Simulation summary

Formula	System	Method	Remark	Result
polar orthorhombic (Pca21) HfO2 with Sc on 6.25% of the cation sites and compensating vacancies on 1.56% of the O sites	(001) film at +2% biaxial strain, one quasi-random Hf30Sc2O63 cell	r2SCAN+rVV10	-	average Born effective charge of Sc 3.89 e; average Born effective charge of Hf 5.17 e; average Born effective charge of O -2.58 e
P42/nmc tetragonal Hf$_{0.5}$Zr$_{0.5}$O$_2$ containing 12.5% scandium and 12.5% tantalum on the metal sites	cell and ions relaxed to zero stress, single Hf$_{12}$Zr$_{12}$Sc$_4$Ta$_4$O$_{64}$ SQS cell	r2SCAN+rVV10	-	average Born effective charge of Sc 4.06 e; average Born effective charge of Hf 5.32 e; average Born effective charge of Zr 5.39 e; average Born effective charge of Ta 6.18 e; average Born effective charge of O -2.65 e
vacancy-compensated Sc-doped ZrO$_2$ (monoclinic, P21/c) with 6.25% Sc on cation sites and 1.56% vacancies on O sites	film constrained in plane to the (001) net of the polar phase, biaxially strained by +1%, own lowest-energy orientation, alloy modeled by one Zr$_{30}$Sc$_2$O$_{63}$ SQS	r2SCAN+rVV10	-	average Born effective charge of Sc 3.90 e; average Born effective charge of Zr 5.26 e; average Born effective charge of O -2.63 e
t-Hf$_{0.5}$Zr$_{0.5}$O$_2$:Sc (P42/nmc) with 6.25% Sc on the cation sublattice and 1.56% charge-compensating V_O on the O sublattice	film constrained in plane to the (001) net of the polar phase, biaxially strained by -3%, own lowest-energy orientation, alloy modeled by one Hf$_{15}$Zr$_{15}$Sc$_2$O$_{63}$ SQS	r2SCAN+rVV10	-	average Born effective charge of Sc 3.97 e; average Born effective charge of Hf 5.29 e; average Born effective charge of Zr 5.40 e; average Born effective charge of O -2.67 e
Hf$_{0.25}$Zr$_{0.75}$O$_2$ (polar orthorhombic Pca2₁) doped with Sc on 6.25% of the cation sublattice and charge-balanced by vacancies on 1.56% of O sites	cell and ions relaxed to zero stress, single Zr$_{23}$Hf$_7$Sc$_2$O$_{63}$ SQS cell	r2SCAN+rVV10	-	average Born effective charge of Sc 3.94 e; average Born effective charge of Zr 5.33 e; average Born effective charge of Hf 5.22 e; average Born effective charge of O -2.65 e
t-ZrO$_2$:Sc (P42/nmc) with 6.25% Sc on the cation sublattice and 1.56% charge-compensating V_O on the O sublattice	cell and ions relaxed to zero stress, single Zr$_{30}$Sc$_2$O$_{63}$ SQS cell	r2SCAN+rVV10	-	average Born effective charge of Sc 3.98 e; average Born effective charge of Zr 5.42 e; average Born effective charge of O -2.71 e
HfO$_2$ with the monoclinic P21/c structure and dual cation substitution by Sc (6.25%) and W (3.12%)	cell and ions relaxed to zero stress, single Hf$_{29}$Sc$_2$WO$_{64}$ SQS cell	r2SCAN+rVV10	-	average Born effective charge of Sc 3.96 e; average Born effective charge of Hf 5.16 e; average Born effective charge of W 6.59 e; average Born effective charge of O -2.56 e
ZrO$_2$ (polar orthorhombic Pca2₁) doped with Sc on 12.5% of the cation sublattice and charge-balanced by vacancies on 3.12% of O sites	cell and ions relaxed to zero stress, single Zr$_{28}$Sc$_4$O$_{62}$ SQS cell	r2SCAN+rVV10	the polar phase is strongly distorted	average Born effective charge of Sc 3.96 e; average Born effective charge of Zr 5.32 e; average Born effective charge of O -2.66 e
t-phase HfO$_2$ (P42/nmc) doped with 3.12% Sc (cation-site basis) and 1.56% H (anion-site basis)	cell and ions relaxed to zero stress, single Hf$_{31}$ScO$_{63}$H SQS cell	r2SCAN+rVV10	-	average Born effective charge of Sc 3.92 e; average Born effective charge of Hf 5.27 e; average Born effective charge of O -2.64 e; average Born effective charge of H -0.96 e
Pca2₁ HfO$_2$ with 3.12% Sc on cation sites and 1.56% F on anion sites	cell and ions relaxed to zero stress, single Hf$_{31}$ScO$_{63}$F SQS cell	r2SCAN+rVV10	-	average Born effective charge of Sc 3.95 e; average Born effective charge of Hf 5.19 e; average Born effective charge of O -2.59 e; average Born effective charge of F -1.54 e
P42/nmc tetragonal HfO$_2$ containing 12.5% scandium and 12.5% niobium on the metal sites	cell and ions relaxed to zero stress, single Hf$_{24}$Sc$_4$Nb$_4$O$_{64}$ SQS cell	r2SCAN+rVV10	the tetragonal cell is distorted, and is tetragonal only on average	average Born effective charge of Sc 4.03 e; average Born effective charge of Hf 5.30 e; average Born effective charge of Nb 6.04 e; average Born effective charge of O -2.62 e
monoclinic (P21/c) Hf0.5Zr0.5O2 with Sc on 12.5% of the cation sites and compensating vacancies on 3.12% of the O sites	clamped to the polar phase's (001) plane at 0% biaxial strain, in its own lowest orientation, one quasi-random Hf14Zr14Sc4O62 cell	r2SCAN+rVV10	-	average Born effective charge of Sc 3.88 e; average Born effective charge of Hf 5.12 e; average Born effective charge of Zr 5.18 e; average Born effective charge of O -2.58 e
HfO$_2$ with the monoclinic P21/c structure and dual cation substitution by Sc (3.12%) and Nb (3.12%)	cell and ions relaxed to zero stress, single Hf$_{30}$ScNbO$_{64}$ SQS cell	r2SCAN+rVV10	-	average Born effective charge of Sc 3.98 e; average Born effective charge of Hf 5.15 e; average Born effective charge of Nb 6.11 e; average Born effective charge of O -2.57 e
ZrO$_2$ with the monoclinic P21/c structure and dual cation substitution by Sc (6.25%) and Nb (6.25%)	cell and ions relaxed to zero stress, single Zr$_{28}$Sc$_2$Nb$_2$O$_{64}$ SQS cell	r2SCAN+rVV10	-	average Born effective charge of Sc 4.03 e; average Born effective charge of Zr 5.32 e; average Born effective charge of Nb 6.30 e; average Born effective charge of O -2.65 e
wurtzite GaN with Sc on 33.3% of the cation sites, with the dopants confined to every second basal plane	stress-free, Ga32Sc16N48 cell	r2SCAN+rVV10	-	average Born effective charge of Sc perpendicular to the c axis 3.11 e; mean c-axis Born effective charge of Sc 3.21 e; average Born effective charge of Ga perpendicular to the c axis 2.72 e; mean c-axis Born effective charge of Ga 2.79 e; average Born effective charge of N perpendicular to the c axis -2.85 e; mean c-axis Born effective charge of N -2.93 e
tetragonal (P42/nmc) ZrO2 with Sc on 3.12% of the cation sites and Ta on 3.12% of the cation sites	stress-free, one quasi-random Zr30ScTaO64 cell	r2SCAN+rVV10	-	average Born effective charge of Sc 4.09 e; average Born effective charge of Zr 5.45 e; average Born effective charge of Ta 6.22 e; average Born effective charge of O -2.72 e